With r²SCAN molecular dynamics, we obtain for one impact of a neutral 25 eV Cl atom on rearranged a-Si3N4 slab with NH2 and NH species (0 K slab, normal-incidence trajectory whose line lies 1.12 Å from N 4.2 Å under the top and 0.41 Å from Si 5.2 Å under the top) (remark: one trajectory, not a mean; a learned potential made the glass) a max. Cl depth relative to the highest host atom (positive below, negative above) of 4.43 angstrom, a projectile–H d_min over the whole run of 1.79 angstrom, a projectile–N d_min over the whole run of 1.64 angstrom, a projectile–Si d_min over the whole run of 1.63 angstrom, a maximum Si recoil energy in the slab of 3.64 eV and a maximum N recoil energy in the slab of 3.86 eV.